GGA-PBE predicts that tetragonal Sr2TiRuO6 (No. 123) has a DOS within ~0.4 eV of EF of 0.377 states/eV per atom.

GGA-PBEsol predicts that the (111) surface of cubic SrF2 (Fm-3m) (13.3 Å film) has a mean NN distance of 2.483 Å, a geometric slab thickness excluding atomic radii of 11.60 Å and a shortest interatomic distance of 2.475 Å.